First-principles data

1. Ru(CO)5/AlH3(N(CH3)3) thermal ALD process for RuAl on Al-terminated RuAl(100), doses: 10 Pa for 2 s then 100 Pa for 10 s, with 5 s purges: a mean-field microkinetic model on r²SCAN+rVV10//rev-vdW-DF2 (worse than guessing on published processes) (remark: this model missed its lab check; growth from the precursor alone may be false; the model has no sink for the precursor's carbon, so any that stays limits growth; some by-products' volatility is assumed; no growth of RuAl, with solid C favoured; that may be false, as this functional puts deposition too far uphill) net growth per cycle of aluminum at a deposition temperature of 100 °C 0.00 atoms/nm², net growth per cycle of ruthenium at a deposition temperature of 100 °C 0.00 atoms/nm²
2. Ti5Si3 [P63/mcm], Al migration by the vacancy mechanism, on Ti's site, paired with a vacancy of Ti: r2SCAN meta-GGA (remark: this method missed its lab check) diffusion activation energy at constant vacancy concentration 2.47 eV
3. gaseous WHCl5⁻, doublet, anion of: pentachlorohydridotungsten: ωB97X-D3(BJ) r(W-H) 1.689 angstrom, min. W-Cl distance (centre to ligand) 2.297 angstrom, maximum W–Cl distance (central atom to ligand) 2.363 angstrom, narrowest Cl–W–Cl angle 85 °, maximum Cl-W-Cl angle 173 °, minimum Cl-W-H angle 72 °
4. rutile GeO2 [P42/mnm], interstitial Zn: DD-RSH-CAM shortest Zn–O separation, defect charge +2 1.84 angstrom, shortest Zn–O separation, defect charge +1 1.83 angstrom
5. CH2CHCCH adsorbed on Mo(111): optB88-vdW//rev-vdW-DF2 (remark: the same calculation in rev-vdW-DF2 missed its lab check on binding energies) harmonic Gibbs free energy of adsorption at 10 Pa and 200 °C -2.42 eV, harmonic Gibbs free energy of adsorption at 10 Pa and 300 °C -2.12 eV, harmonic Gibbs free energy of adsorption at 10 Pa and 400 °C -1.82 eV
6. gas-phase ion-pair formation e⁻ + MoO2Cl(OEt) → MoO2Cl⁻ + OEt⁺ (rearranged) + e⁻: PBE0-D3(BJ)//ωB97X-D3(BJ) (remark: not checked against measurements; a ground state's spin is unsure) thermochemical onset at 0 K 8.00 eV
7. the gas-phase dissociative electron attachment e⁻ + ZrO2 → ZrO + O⁻: CCSD(T)//ωB97X-D3(BJ) (remark: not checked against measurements; a ground state's spin is unsure) thermochemical onset at 0 K 5.03 eV
8. bare ruthenium(0001), reaction Ru(tmm)(CO)3 → Ru(tmm)(CO)2* + CO* (Ru(tmm)(CO)3 = tricarbonyl(trimethylenemethane)ruthenium) at a full inhibitor layer of butylamine (bound by BuNH2 → C4H10N* + ½ H2; 2.5 per nm²), slab cell with a surface area of 1.57 nm²: rev-vdW-DF2//r²SCAN+rVV10 (remark: not checked against measurements; the inhibitors move aside, over an unknown barrier) reaction energy with the products still adsorbed, referenced to the separated reactants -2.91 eV
9. alpha-Ga2O3 [R-3c], Mn on Ga's site: r2SCAN meta-GGA shortest Mn–O separation, defect charge +3 1.73 angstrom, manganese displacement from the lattice site in the +3 charge state 0.08 angstrom, shortest Mn–O separation, defect charge +2 1.81 angstrom, manganese displacement from the lattice site in the +2 charge state 0.09 angstrom, shortest Mn–O separation, defect charge +1 1.88 angstrom, manganese displacement from the lattice site in the +1 charge state 0.12 angstrom
10. (0001)-oriented β-Si3N4 with surface concentrations of 6.0 × 10¹⁴ NH2/cm² and 6.0 × 10¹⁴ NH/cm², Zr atom (in C4H14N3Zr; bonded to 3 N, and to 2 N of the surface) of the adsorbed product of the step N-Zr(NMe2)3* + NH3 → N-Zr(NH2)(NMe2)2* + HNMe2 (earlier: Zr(NMe2)4 binds at N-H and loses NMe2 as HNMe2), adsorbate coverage of 0.67 per nm²: HSE06 ΔSCF on r²SCAN+rVV10 geometries (remark: not checked against measurements; the product may have lower forms; less sure for a transition metal in a compound) core-level Zr 3d5/2 binding-energy shift (relative to Zr bonded to 4 N in gaseous Zr(NMe2)4) -1.08 eV
11. polar orthorhombic (Pca21) Hf0.5Zr0.5O2 with La on 6.25% of the cation sites and compensating vacancies on 1.56% of the O sites, stress-free, one quasi-random Hf15Zr15La2O63 cell, uniform polarization reversal with oxygen crossing the cation planes, through Pbcm: r²SCAN+rVV10 mean distance moved by the anions relative to the cations 0.697 angstrom, effective charge of an anion over its travel -2.03 e
12. intermediate of the gas-phase ligand exchange IrCp(CO)2 + AlCl3 → IrCl(CO)2 + AlCpCl2, on the singlet surface, new bonds made with the old ones still present: PW6B95-D3(BJ)//ωB97X-D3(BJ) (remark: not checked against measurements) enthalpy at 298 K with respect to the infinitely separated reactants -19.6 kJ mol⁻¹
13. gas-phase reaction Rh(dmap)3 + NH3 → Rh(NH2)(dmap)2 + Hdmap, dmap: 1-dimethylamino-2-propoxo: transition-state theory on ωB97M(2)//PBE0-D3(BJ) (remark: not checked against measurements; the saddle lies below the separated products; the reactants first form a complex; the barrier from the reactants' complex may be much higher) log10(k′/s⁻¹), with k′ the pseudo-first-order rate constant at 100 Pa co-reactant and 200 °C 2.6, log10(k′/s⁻¹), with k′ the pseudo-first-order rate constant at 100 Pa co-reactant and 300 °C 2.6, log10(k′/s⁻¹), with k′ the pseudo-first-order rate constant at 100 Pa co-reactant and 400 °C 2.6
14. Ti-alloyed polar Pca2₁ ZrO2 with Ti on 6.25% of cation sites, biaxially strained (-3%) (001) film, one Zr30Ti2O64 special quasi-random supercell, monodomain state, direction 1 the long axis and direction 3 the polar axis, with P measured from fluorite: DFT (PBEsol) (remark: not checked against measurements) elastic tensor component C44 84 GPa, elastic tensor component C55 98 GPa, elastic tensor component C66 147 GPa
15. the reaction COH* → CO* + H* on Ru/Si-terminated CsCl-type RuSi(110): harmonic transition-state theory on rev-vdW-DF2 (remark: this method missed its lab check on barriers) log10(kf/s⁻¹) at 200 °C 6.8, log10(kf/s⁻¹) at 300 °C 7.9, log10(kf/s⁻¹) at 400 °C 8.7, log10 of the backward rate constant in site⁻¹ s⁻¹ at 300 °C and unit coverages -4.9
16. bixbyite In2O3, Zn replacing In, charge +1, spin 1, on the In site with 6 O at a mean 2.19 Å, about C2 symmetry, nucleus: Zn with 4 O at 1.97 to 2.11 Å, part of the defect, 2.6 Å from the atom with the most spin: DD-PBE0 on HSE06 geometries (remark: a lower, rearranged state exists; the isotropic part lacks core polarization) isotropic hyperfine coupling constant of ⁶⁷Zn -20.6 MHz, axial hyperfine parameter b(⁶⁷Zn) (where A∥ = a + 2b) -0.69 MHz